When triclinic CH8N4O4Se in P-1 (lattice fixed to that of CH8N4O4S) is calculated with HSE06+D3(BJ), the mean electron mass is 0.92 electron masses.
When rhombohedral C5N4 in R3c is calculated with PBEsol+D3(BJ) (remark: doubtful), the mean electron mass is 2.93 electron masses.
When orthorhombic BaLuAgS3 (barium lutetium silver sulfide) in Cmcm is calculated with DFT-PBEsol, the mean electron mass is 0.64 electron masses.
When monoclinic Tl4HClBr2 in P2/m (lattice fixed to that of Cs4HClBr2) is calculated with r²SCAN-L (remark: doubtful), the mean electron mass is 0.64 electron masses.
We ran r²SCAN+rVV10 on CdMg3Zn4Se8 in P3m1 and found that its mean electron mass is 0.16 electron masses.
When Be2Ge2P3Sb in C2 is calculated with hybrid DFT (HSE06), the mean electron mass is 0.33 electron masses.
When trigonal Lu3Cu3SeS5 in P31m is calculated with HISS (remark: doubtful), the mean electron mass is 0.77 electron masses.
When 15R-SiC in R3m (+1.5% shear strain between [11-20] and [1-100]) is calculated with GFN1-xTB (tight binding) (remark: doubtful), the mean electron mass is 0.56 electron masses. As measured, unstrained SiC (15R, R3m) has an electron mass of 1 m_e.
When tetragonal Ba4SnCl10 (barium tin chloride) in I4/m is calculated with DFT-PBEsol, the mean electron mass is 1.68 electron masses.
We ran mBJ on orthorhombic ordered Ba0.5Sr0.5ZrO3 in Amm2 (+2% equibiaxial strain in (100)) (remark: doubtful: the result may have an error that comes from the set-up or the analysis) and found that its mean electron mass is 0.67 electron masses.
When tetragonal LiLa2AgO2Se2 in P-4m2 is calculated with r²SCAN+D4, the mean electron mass is 0.33 electron masses.
When monoclinic Li2TaO3 (lithium tantalum oxide) in C2/m (C2/m ordering) is calculated with DFT (LDA) (remark: doubtful: the gap is so narrow that the bands may be inverted), the mean electron mass is 1.44 electron masses.
When tetragonal Ga7N2P5 in I-4m2 is calculated with LAK, the mean electron mass is 0.15 electron masses.
When FrCsMnF5 in Pmmm (on the lattice of FrRbMnF5) is calculated with r²SCAN+rVV10 (remark: doubtful), the mean electron mass is 7.01 electron masses.
When ZnO (zinc oxide) (-2.4% equibiaxial strain in (10-10)) is calculated with hybrid DFT (HSE06), the mean electron mass is 0.25 electron masses. When unstrained ZnO (P63mc) is measured, the electron mass is 0.23 m_e (single crystal, bare mass, nearly isotropic, cyclotron resonance).
We ran DFT-PBEsol on tetragonal ordered Mg0.25Cd0.75Te in P-4m2 and found that its mean electron mass is 0.09 electron masses.